Calculated properties

monoclinic InGdCl₆ (C2)
functional: r2SCAN+rVV10
Cl 3p orbital occupancy per atom: 5.4
centre of gravity of the occupied Cl 3p states with respect to the top of the valence band: -1.21 eV

tetragonal Os₂LuSi₂ (I4/mmm)
functional: DFT (r2SCAN)
Lu 5d orbital occupancy per atom: 2.1
Lu 5d-band center vs. EF (occupied states): -3.17 eV
Lu 4f orbital occupancy per atom: 14
Lu 4f-band center vs. EF (occupied states): -4.89 eV
Os 5d orbital occupancy per atom: 7.3
Os 5d-band center vs. EF (occupied states): -2.75 eV

monoclinic Er₅C₂Br₉ (P2₁/c)
functional: r2SCAN+rVV10
Er 5d orbital occupancy per atom: 1.9
C 2p orbital occupancy per atom: 3.3
Br 4p orbital occupancy per atom: 5.3
centre of gravity of the occupied Br 4p states with respect to the top of the valence band: -3.73 eV

SnBF4 (P21/c)
functional: DFT (r2SCAN)
F 2p orbital occupancy per atom: 5.5
F 2p-band center vs. EF (occupied states): -6.19 eV

orthorhombic CrLuB₄ (Pbam)
functional: DFT (r2SCAN)
B 2p orbital occupancy per atom: 2.5
B 2p-band center vs. EF (occupied states): -4.69 eV

Ca2Au2Ga (C2/m)
functional: DFT (r2SCAN)
Au 5d orbital occupancy per atom: 9.7
Au 5d-band center vs. EF (occupied states): -4.90 eV
Ga 4s orbital occupancy per atom: 1.6
Ga 4s-band center vs. EF (occupied states): -6.22 eV
Ga 4p orbital occupancy per atom: 2.8
Ga 4p-band center vs. EF (occupied states): -2.70 eV

K5UBr8 (I-4)
functional: r2SCAN+U
K 3p orbital occupancy per atom: 6.0
centre of gravity of the occupied K 3p states with respect to the top of the valence band: -13.74 eV
U 6d orbital occupancy per atom: 1.7
U 5f orbital occupancy per atom: 3.2
centre of gravity of the occupied U 5f states with respect to the top of the valence band: -0.17 eV
Br 4p orbital occupancy per atom: 5.6

cubic Cr₄CdCuSe₈ (F-43m)
functional: DFT (r2SCAN)
Cu 3d orbital occupancy per atom: 9.7
Cu 3d-band center vs. EF (occupied states): -1.88 eV
Cd 4d orbital occupancy per atom: 10
Cd 4d-band center vs. EF (occupied states): -8.59 eV
Cr 3d orbital occupancy per atom: 4.7
Cr 3d-band center vs. EF (occupied states): -2.09 eV

hexagonal NiV₃Zr₂ (P6₃/mmc)
functional: DFT (r2SCAN)
Zr 4d orbital occupancy per atom: 3.2
Zr 4d-band center vs. EF (occupied states): -1.58 eV
V 3d orbital occupancy per atom: 4.0
V 3d-band center vs. EF (occupied states): -1.30 eV
Ni 3d orbital occupancy per atom: 8.7
Ni 3d-band center vs. EF (occupied states): -2.36 eV

tetragonal IrNi₂Zr₅ (I4/mcm)
functional: DFT (r2SCAN)
Zr 4d orbital occupancy per atom: 3.1
Zr 4d-band center vs. EF (occupied states): -2.03 eV
Ni 3d orbital occupancy per atom: 8.8
Ni 3d-band center vs. EF (occupied states): -2.36 eV
Ir 5d orbital occupancy per atom: 7.9
Ir 5d-band center vs. EF (occupied states): -3.47 eV

tetragonal ordered Hf₀.₅Zr₁.₅Rh (P4mm)
functional: DFT (r2SCAN)
Hf 5d orbital occupancy per atom: 2.9
Hf 5d-band center vs. EF (occupied states): -1.99 eV
Zr 4d orbital occupancy per atom: 3.0
Zr 4d-band center vs. EF (occupied states): -1.86 eV
Rh 4d orbital occupancy per atom: 8.3
Rh 4d-band center vs. EF (occupied states): -3.07 eV

hexagonal AlGa₂Y₆ (P-62m)
functional: DFT (r2SCAN)
Al 3p orbital occupancy per atom: 2.6
Al 3p-band center vs. EF (occupied states): -1.33 eV

orthorhombic BiZnSr₂Sb (Cmc2₁)
functional: r2SCAN+rVV10
Sb 5s orbital occupancy per atom: 1.8
centre of gravity of the occupied Sb 5s states with respect to the top of the valence band: -8.99 eV
Sb 5p orbital occupancy per atom: 4.8
centre of gravity of the occupied Sb 5p states with respect to the top of the valence band: -1.89 eV

rhombohedral AlPd₄MgSc₂ (R-3m)
functional: DFT (r2SCAN)
Sc 3d orbital occupancy per atom: 1.8
Sc 3d-band center vs. EF (occupied states): -2.66 eV
Pd 4d orbital occupancy per atom: 9.4
Pd 4d-band center vs. EF (occupied states): -3.58 eV
Al 3p orbital occupancy per atom: 2.5
Al 3p-band center vs. EF (occupied states): -2.98 eV

hexagonal GaCo₃Zr₂ (P6₃/mmc)
functional: DFT (r2SCAN)
Ga 4p orbital occupancy per atom: 2.8
Ga 4p-band center vs. EF (occupied states): -3.08 eV

monoclinic NpLi₂K₂Te₄ (C2/m)
functional: r2SCAN+rVV10
K 3p orbital occupancy per atom: 6.0
centre of gravity of the occupied K 3p states with respect to the top of the valence band: -13.65 eV
Np 6d orbital occupancy per atom: 2.4
Np 5f orbital occupancy per atom: 4.0
centre of gravity of the occupied Np 5f states with respect to the top of the valence band: -0.85 eV
Te 5s orbital occupancy per atom: 1.7

orthorhombic Bi₂Sc₃Te (Fddd)
functional: r2SCAN+rVV10
Sc 3d orbital occupancy per atom: 1.8
Sc 3d-band center vs. EF (occupied states): -2.67 eV
Bi 6s orbital occupancy per atom: 1.7
Bi 6s-band center vs. EF (occupied states): -11.54 eV
Bi 6p orbital occupancy per atom: 4.0
Bi 6p-band center vs. EF (occupied states): -2.99 eV

trigonal Pt₄Pd₇Ni (P-3m1)
functional: DFT (r2SCAN)
Ni 3d orbital occupancy per atom: 8.6
Ni 3d-band center vs. EF (occupied states): -2.28 eV
Pd 4d orbital occupancy per atom: 9.2
Pd 4d-band center vs. EF (occupied states): -2.71 eV
Pt 5d orbital occupancy per atom: 8.9
Pt 5d-band center vs. EF (occupied states): -3.21 eV

cubic Ir₆Ba₄O₁₉ (I23)
functional: DFT (r2SCAN)
Ba 5p orbital occupancy per atom: 5.9
Ba 5p-band center vs. EF (occupied states): -11.34 eV
Ir 5d orbital occupancy per atom: 6.4
Ir 5d-band center vs. EF (occupied states): -4.37 eV
O 2p orbital occupancy per atom: 4.9
O 2p-band center vs. EF (occupied states): -3.98 eV

La2Te2S (Ibam)
functional: r2SCAN+rVV10
La 5d orbital occupancy per atom: 1.8
La 4f orbital occupancy per atom: 0.2
centre of gravity of the occupied La 4f states with respect to the top of the valence band: -1.57 eV
Te 5s orbital occupancy per atom: 1.7
centre of gravity of the occupied Te 5s states with respect to the top of the valence band: -10.24 eV
Te 5p orbital occupancy per atom: 4.6

monoclinic FeAs₄F₁₈ (P2₁/c)
functional: r2SCAN+U+rVV10
F 2p orbital occupancy per atom: 5.5
centre of gravity of the occupied F 2p states with respect to the top of the valence band: -4.89 eV

Cr₂GeC MAX phase
functional: DFT (r2SCAN)
C 2p orbital occupancy per atom: 3.3
C 2p-band center vs. EF (occupied states): -4.61 eV

triclinic Ga₄Ba₃O₉ (P-1)
functional: DFT (r2SCAN)
Ba 5p orbital occupancy per atom: 5.9
centre of gravity of the occupied Ba 5p states with respect to the top of the valence band: -10.20 eV
Ga 4s orbital occupancy per atom: 0.5
centre of gravity of the occupied Ga 4s states with respect to the top of the valence band: -4.97 eV
Ga 4p orbital occupancy per atom: 0.8
centre of gravity of the occupied Ga 4p states with respect to the top of the valence band: -2.75 eV

cubic GaAu₃Ca (Pa-3)
functional: DFT (r2SCAN)
Au 5d orbital occupancy per atom: 9.7
Au 5d-band center vs. EF (occupied states): -4.80 eV
Ga 4s orbital occupancy per atom: 1.4
Ga 4s-band center vs. EF (occupied states): -6.75 eV
Ga 4p orbital occupancy per atom: 2.6
Ga 4p-band center vs. EF (occupied states): -3.66 eV